First-principles data

Q: What does r²SCAN give for the (110) surface of MgScCu$_{2}$ (Fm$\bar{3}$m) (6.7 Å thick layer)?
A: The surface energy is 1.32 J/m^2.